Computed values

The reaction O-H* + HfCp(NMe2)3 → O-Hf(C5H5)(NMe2)2* + HNMe2 (HfCp(NMe2)3 = (cyclopentadienyl)tris(dimethylamido)hafnium) at a full inhibitor layer of butyl(dimethylamino)dimethylsilane (bound by SiMe2(nBu)(NMe2) + H* → SiC6H15* + C2H7N; 2.1 per nm²) on non-crystalline SiO$_2$ with 4.1 surface OH groups per square nanometer (1.45 nm² cell, gas at 10 Pa) was studied in transition-state theory on ωB97M-V//r2SCAN+rVV10 (remark: not checked against measurements; a spectator ligand has slipped on or left its metal; an unconfirmed saddle; one patch of a glass that a learned potential made; the separated products may be too high; the slab has a lower form; with estimated vibrations), where its log10 of the net rate per site in s⁻¹ at 150 °C, for this reaction in the absence of competing ones equals -5.5, its log10 of the net rate per site in s⁻¹ at 250 °C, for this reaction in the absence of competing ones equals -5.3 and its log10 of the net rate per site in s⁻¹ at 350 °C, for this reaction in the absence of competing ones equals -5.2.
The reaction C2H5S2* → C2H4S + S* + H* at a full inhibitor layer of 1,2-ethanedithiol (bound by ethanedithiol + NH2* → C2H5S2* + NH3; 3.4 per nm²) on amorphous Si3N4 with 4.3 NH2 and 4.3 NH per nm² (1.16 nm² cell) was studied in transition-state theory on optB88-vdW//r2SCAN+rVV10 (remark: r2SCAN+rVV10 missed its lab check on layers' densities and losses; its edge-sharing tetrahedra may be unusually reactive; one patch of a glass that a learned potential made; other bonds change too; the reference surface relaxed to a lower form; the slab has a lower form), where its log10 of the net rate per site in s⁻¹ at 150 °C, for this reaction in the absence of competing ones equals -12.3, its log10 of the net rate per site in s⁻¹ at 250 °C, for this reaction in the absence of competing ones equals -7.6, its log10 of the net rate per site in s⁻¹ at 350 °C, for this reaction in the absence of competing ones equals -4.4 and its log10 of the net rate per site in s⁻¹ at 450 °C, for this reaction in the absence of competing ones equals -2.1.
The reaction iPrOH → OiPr* + H* (by O-H scission; iPrOH = isopropanol) on bare Ru(0001) (1.01 nm² cell, gas at 10 Pa) was studied in transition-state theory on r2SCAN+rVV10 (remark: this method missed its lab check on sticking probabilities; assumes that the H is carried off; with estimated vibrations), where its log10 of the net rate per site in s⁻¹ at 150 °C, for this reaction in the absence of competing ones equals 4.5, its log10 of the net rate per site in s⁻¹ at 250 °C, for this reaction in the absence of competing ones equals 4.4, its log10 of the net rate per site in s⁻¹ at 350 °C, for this reaction in the absence of competing ones equals 4.2 and its log10 of the net rate per site in s⁻¹ at 450 °C, for this reaction in the absence of competing ones equals 3.9.
The reaction C2H5O* → C2H5* + O* at a full inhibitor layer of ethanol (bound by EtOH → C2H5O* + ½ H2; 6.7 per nm²) on clean W(110) surface (1.48 nm² cell) was studied in transition-state theory on r2SCAN+rVV10 (remark: this method missed its lab check on layers' densities and losses; a lower path may exist; the loss may only thin the layer; the products may lie far above their lowest places), where its log10 of the net rate per site in s⁻¹ at 150 °C, for this reaction in the absence of competing ones equals 4.7, its log10 of the net rate per site in s⁻¹ at 250 °C, for this reaction in the absence of competing ones equals 6.3, its log10 of the net rate per site in s⁻¹ at 350 °C, for this reaction in the absence of competing ones equals 7.5 and its log10 of the net rate per site in s⁻¹ at 450 °C, for this reaction in the absence of competing ones equals 8.3.
The reaction O-H* + Hf(NMe2)4 → O-Hf(NMe2)3* + HNMe2 (Hf(NMe2)4 = tetrakis(dimethylamido)hafnium) at a full inhibitor layer of ethanethiol (bound by EtSH + OH* → C2H5S* + H2O; 3.3 per nm²) on non-crystalline HfO$_2$ with 6.7 surface OH groups per square nanometer (1.19 nm² cell, gas at 10 Pa) was studied in transition-state theory on HSE06-D3(BJ)//r2SCAN+rVV10 (remark: not checked against measurements; from a constrained structure, not a true saddle; one patch of a glass that a learned potential made; with estimated vibrations), where its log10 of the net rate per site in s⁻¹ at 150 °C, for this reaction in the absence of competing ones equals -8.1, its log10 of the net rate per site in s⁻¹ at 250 °C, for this reaction in the absence of competing ones equals -7.6 and its log10 of the net rate per site in s⁻¹ at 350 °C, for this reaction in the absence of competing ones equals -7.2.